Computed values

With GGA-PBE, we obtain for 4H-Ge (at 8 GPa) an enthalpy relative to the diamond structure of 12.04 meV/atom.